Task: estimate the DFT (PBEsol) result for orthorhombic In$_5$GaP$_5$Bi (Pmm2).
Answer: atomic volume 26 Å^3/atom

Task: estimate the DFT (PBEsol) result for trigonal NbMoSi$_2$ (P3m1).
Answer: minimum optical phonon frequency ω$_{min}$ at the Γ point (imaginary modes negative) 107.4 cm-1

Task: estimate the DFT (PBEsol) result for monoclinic LiSeAsS (Pm).
Answer: electron band mass 0.09 m0

Task: estimate the WC result for orthorhombic lithium metastannate (Li$_2$SnO$_3$) (Cmmm).
Answer: electron band mass 0.34 m0

Task: estimate the PET-OMAD-S (machine-learned potential) result for cubic Cs$_2$ZnGeCl$_6$ (Fm-3m).
Answer: minimum optical phonon frequency ω$_{min}$ at the Γ point (imaginary modes negative) 27.53 cm-1

Task: estimate the SevenNet-0 (machine-learned potential) result for tetragonal Sr$_2$CuInO$_3$S (P4/nmm) (+1.6% (001) biaxial strain, out-of-plane dimension fixed).
Answer: minimum optical phonon frequency ω$_{min}$ at the Γ point (imaginary modes negative) -80.96 cm-1

Task: estimate the DFT (r2SCAN) result for YAl2N3 (Cmc21).
Answer: mass per unit volume 4.124 g/cm^3, mean nearest-neighbour (NN) spacing 1.946 Å, a-axis length 10.13 Å, b-axis length 5.737 Å, lattice parameter c 5.126 Å and average distance from the Y site to its 4 nearest neighbors 2.318 Å

Task: estimate the BEEF-vdW result for tetragonal VW$_2$MoSi$_8$ (P4/mmm).
Answer: atomic volume 13 Å^3/atom

Task: estimate the DFT (r2SCAN) result for cubic Ta$_2$WTi (Fm-3m).
Answer: atomic volume 17 Å^3/atom

Q: What does HISS give for monoclinic Zr$_2$P$_2$O (C2/m)?
A: The theoretical band gap is 0.0 eV.

Q: What does r²SCAN+D3(BJ)-ATM give for monoclinic Li$_2$Lu$_2$STe$_3$ (C2)?
A: The atomic volume is 32 Å^3/atom.

Q: What does vdW-DF2 give for 2H-stannic sulfide ([11-20] axis strained uniaxially by -0.8%)?
A: The atomic volume is 26 Å^3/atom.